Calculated properties

Calculations on vacant O site near the boundary between non-crystalline HfO2 and non-crystalline In2O3 (interface 2, depth 1.7 Å into a-HfO2, CN(Hf) = 3, CN(In) = 1) with HISS (remark: one site in one model; shallow levels aren't counted; a nearby site is lower; a lower state of another sort isn't counted; a lower structure may be missing) yield a lowest-formation-energy charge state across the whole amorphous In2O3 band gap of 2 e.